Calculated properties

VASP (HSE06 single points, Freysoldt) run on gate stack of 5 nm HfO2 on 4.4 nm SiO2 with isolated Nb dopants in the HfO2 (remark: a lower limit) finished: log₁₀(retention time/s) = 14
HSE06, with the vacuum from r2SCAN+rVV10 run on (10-14) SrPb(BO3)2 surface [#148] finished: ionisation energy calculated with HSE06 = 7.53 eV, HSE06 electron affinity = 3.87 eV
Our DFT code (r2SCAN) run on 10^20.38 cm⁻³ Nb-doped WS2 from growth at 900 °C and anion share 0.75 finished: log10 p (cm^-3) = 20.38, acceptor ionization energy = 0.110 eV, chemical-potential supersaturation = -0.214 eV
PBEsol run on RhIr2Te2Se4 [#12] finished: enthalpy of formation = -0.38 eV atom⁻¹
PBEsol run on EuYAl4 [F-43m] finished: Hubbard-I f-to-conduction-band excitation energy = 0.0 eV
DD-r2SCANH with spin-orbit coupling run on Rb2PtH6 [#225] finished: theoretical band gap = 6.63 eV
a fit to the RPA's screening (on r2SCAN's bands) run on Mg7O6(OH)2 [#164] finished: range-separation parameter of the model dielectric function = 1.43 Å⁻¹
HSE06 run on ordered Ge0.25Si0.75O2 [#154] finished: theoretical band gap = 6.97 eV
r2SCAN run on CsIn(SeO3)2 [#166] finished: density ρ = 4.56 g/cc, energy of cohesion = 3.90 eV atom⁻¹
r2SCAN run on Cs2Zn2O3 [#12] finished: volume = 18.7 Å^3/atom
RPBE with the computational hydrogen electrode run on slab of iridium on rhodium (111) subjected to −1 percent strain finished: overpotential η of oxygen reduction = 0.841 V, overpotential for H₂ evolution = 0.15 V
r2SCAN+rVV10 run on K4BeP2 [R-3m], (0001) surface finished: E_surf = 0.25 J/m^2
r2SCAN run on HfO2: polar orthorhombic HfO2 with 1 Si, 1 Y and 1 H added, and 2 Hf removed, structure 419d3b finished: E − E_initial = 0.05 eV
HSE06 run on NpO3F [#8] finished: theoretical Eg (direct) = 2.69 eV
r2SCAN+rVV10 run on CoIrCl6 [F222] finished: density ρ = 3.53 g/cc, E_hull (compound itself excluded from the hull) = 34 meV atom⁻¹, energy of cohesion = 3.38 eV atom⁻¹
PBE run on (0 0 1) KPt2Si2 surface [#139] finished: WF = 1.67 eV